When an O atom (neighbours Ga at 1.82 Å (which has 4 O), Zn at 1.94 Å (4 O), Zn at 1.98 Å (4 O); 2.89 Å from the defect) at an O vacancy (charge +2; the missing O was bonded to 3 Ga; nearest metals Ga at 2.3 Å, Ga at 2.6 Å, Ga at 2.8 Å, Ga at 2.8 Å and Zn at 2.9 Å) in a-InGaZnO (In:Ga:Zn = 1:3:2) is calculated with r2SCAN with half a core hole (remark: such values missed their lab check; a learned potential made the glass), the shift of the onset of the O K-edge absorption (relative to the same atom without the defect) is -0.06 eV and the shift of the centroid of the O K-edge absorption (relative to the same atom without the defect) is -0.15 eV.
We ran LAK with a full core hole on r2SCAN geometries on an O atom (neighbours Zn at 1.96 Å (which has 4 O), In at 2.03 Å (5 O), In at 2.13 Å (5 O); 2.53 Å from the defect) at an O vacancy (charge +2; the missing O was bonded to 4 In; nearest metals In at 2.1 Å, In at 2.3 Å, In at 2.6 Å, In at 2.7 Å and Zn at 3.0 Å) in amorphous In-Zn-O with In:Zn = 1:1 (remark: such values missed their lab check; a learned potential made the glass; includes a lasting rearrangement of the glass) and found that its shift of the onset of the O K-edge absorption (relative to the same atom without the defect) is -0.79 eV and its shift of the centroid of the O K-edge absorption (relative to the same atom without the defect) is -0.10 eV.
When an O atom (neighbours Ga at 1.86 Å (which has 5 O), Zn at 1.96 Å (4 O), In at 2.08 Å (6 O); 2.16 Å from the defect) at an O vacancy (charge +2; the missing O was bonded to 2 In and 1 Ga; nearest metals In at 2.2 Å, In at 2.5 Å, Ga at 3.0 Å, Ga at 3.1 Å and In at 3.3 Å) in amorphous In-Ga-Zn oxide (In:Ga:Zn = 3:1:2) is calculated with r2SCAN with a full core hole (remark: such values missed their lab check; a learned potential made the glass; includes a lasting rearrangement of the glass), the shift of the onset of the O K-edge absorption (relative to the same atom without the defect) is -0.46 eV and the shift of the centroid of the O K-edge absorption (relative to the same atom without the defect) is 0.15 eV.
We ran LAK with a full core hole on r2SCAN geometries on an O atom (neighbours Ga at 1.82 Å (which has 4 O), Zn at 2.02 Å (5 O), In at 2.08 Å (5 O); 2.38 Å from the defect) at an O vacancy (charge +2; the missing O was bonded to 1 In and 2 Ga; nearest metals In at 2.3 Å, Ga at 2.5 Å, Zn at 2.9 Å, Ga at 3.1 Å and Ga at 3.5 Å) in amorphous InGaZnO4 with a low mass density of 5.53 g cm⁻³ (remark: such values missed their lab check; a learned potential made the glass) and found that its shift of the onset of the O K-edge absorption (relative to the same atom without the defect) is 0.04 eV and its shift of the centroid of the O K-edge absorption (relative to the same atom without the defect) is -0.17 eV.
We ran LAK with a full core hole on r2SCAN geometries on an O atom (of a hydroxyl; neighbours In at 2.21 Å (which has 6 O), In at 2.25 Å (5 O); H at 0.977 Å; 0.98 Å from the defect) at interstitial H (charge +1; as a hydroxyl; nearest metals Ga at 2.4 Å, In at 2.6 Å, In at 2.7 Å, In at 2.9 Å and In at 3.0 Å) in a-InGaZnO (In:Ga:Zn = 1:2:1) (remark: such values missed their lab check; a learned potential made the glass) and found that its shift of the onset of the O K-edge absorption (relative to the same atom without the defect) is 1.40 eV and its shift of the centroid of the O K-edge absorption (relative to the same atom without the defect) is 1.01 eV.
We ran LAK with a full core hole on r2SCAN geometries on an O atom (neighbours Zn at 1.98 Å (which has 4 O), In at 2.07 Å (4 O), Zn at 2.09 Å (4 O), Zn at 2.13 Å (4 O); 2.54 Å from the defect) at an O vacancy (charge +2; the missing O was bonded to 2 In and 2 Zn; nearest metals In at 2.5 Å, Zn at 2.6 Å, Zn at 2.6 Å, Zn at 2.6 Å and In at 2.7 Å) in amorphous In-Ga-Zn oxide (In:Ga:Zn = 5:1:6) (remark: such values missed their lab check; a learned potential made the glass) and found that its shift of the onset of the O K-edge absorption (relative to the same atom without the defect) is -0.82 eV and its shift of the centroid of the O K-edge absorption (relative to the same atom without the defect) is -0.23 eV.
When an O atom (neighbours Ga at 1.81 Å (which has 4 O), In at 2.01 Å (4 O), Zn at 2.02 Å (4 O); 1.88 Å from the defect) at an O vacancy (charge +2; the missing O was bonded to 2 In, 1 Ga and 1 Zn; nearest metals Ga at 2.1 Å, Zn at 2.4 Å, In at 2.4 Å, In at 2.6 Å and Ga at 3.2 Å) in a-InGaZnO (In:Ga:Zn = 2:1:2) is calculated with r2SCAN with a full core hole (remark: such values missed their lab check; a learned potential made the glass), the shift of the onset of the O K-edge absorption (relative to the same atom without the defect) is 0.13 eV and the shift of the centroid of the O K-edge absorption (relative to the same atom without the defect) is -0.01 eV.
When an O atom (of a hydroxyl; neighbours Zn at 2.12 Å (which has 4 O), In at 2.19 Å (5 O), In at 2.20 Å (6 O); H at 0.982 Å; 0.98 Å from the defect) at interstitial H (charge +1; as a hydroxyl; nearest metals In at 2.5 Å, In at 2.6 Å, Zn at 2.8 Å, In at 3.1 Å and Ga at 3.3 Å) in a-InGaZnO (In:Ga:Zn = 10:1:1) is calculated with r2SCAN with half a core hole (remark: such values missed their lab check; a learned potential made the glass), the shift of the onset of the O K-edge absorption (relative to the same atom without the defect) is 2.52 eV and the shift of the centroid of the O K-edge absorption (relative to the same atom without the defect) is 1.38 eV.
We ran r2SCAN with a full core hole on an O atom (neighbours Zn at 1.89 Å (which has 3 O), Zn at 2.05 Å (5 O), Zn at 2.06 Å (4 O), Zn at 2.15 Å (4 O); 2.86 Å from the defect) at an O vacancy (charge 0; the missing O was bonded to 4 Zn; nearest metals Zn at 1.7 Å, Zn at 1.8 Å, Zn at 2.0 Å, Zn at 2.1 Å and Zn at 2.8 Å) in a-InGaZnO (In:Ga:Zn = 1:1:4) (remark: such values missed their lab check; a learned potential made the glass) and found that its shift of the onset of the O K-edge absorption (relative to the same atom without the defect) is -0.25 eV and its shift of the centroid of the O K-edge absorption (relative to the same atom without the defect) is -0.12 eV.
We ran r2SCAN with a full core hole on an O atom (neighbours In at 2.04 Å (which has 6 O), In at 2.06 Å (5 O), In at 2.07 Å (3 O); 3.63 Å from the defect) at an O vacancy (charge 0; the missing O was bonded to 4 In; nearest metals In at 1.8 Å, In at 2.2 Å, In at 2.3 Å, In at 2.4 Å and Ga at 3.6 Å) in amorphous In-Ga-O with In:Ga = 3:1 (remark: such values missed their lab check; a learned potential made the glass) and found that its shift of the onset of the O K-edge absorption (relative to the same atom without the defect) is 0.40 eV and its shift of the centroid of the O K-edge absorption (relative to the same atom without the defect) is -0.05 eV.
We ran LAK with a full core hole on r2SCAN geometries on an O atom (neighbours Zn at 1.99 Å (which has 4 O), In at 2.06 Å (4 O), In at 2.18 Å (5 O), In at 2.44 Å (5 O); 2.7 Å from the defect) at an O vacancy (charge 0; the missing O was bonded to 2 In and 1 Zn; nearest metals Zn at 1.6 Å, In at 1.9 Å, In at 2.3 Å, Zn at 2.7 Å and Zn at 3.1 Å) in amorphous In-Zn-O with In:Zn = 1:3 (remark: such values missed their lab check; a learned potential made the glass; it may ionize in a larger cell) and found that its shift of the onset of the O K-edge absorption (relative to the same atom without the defect) is -0.51 eV and its shift of the centroid of the O K-edge absorption (relative to the same atom without the defect) is -0.05 eV.
When an O atom (of a hydroxyl; neighbours In at 2.23 Å (which has 6 O), In at 2.28 Å (6 O), In at 2.38 Å (6 O), In at 2.58 Å (6 O); H at 0.970 Å; 0.97 Å from the defect) at interstitial H (charge +1; as a hydroxyl; nearest metals In at 2.5 Å, In at 2.5 Å, In at 2.6 Å, In at 2.7 Å and In at 2.8 Å) in a-In2O3 is calculated with LAK with a full core hole on r2SCAN geometries (remark: such values missed their lab check; a learned potential made the glass), the shift of the onset of the O K-edge absorption (relative to the same atom without the defect) is 2.35 eV and the shift of the centroid of the O K-edge absorption (relative to the same atom without the defect) is 1.11 eV.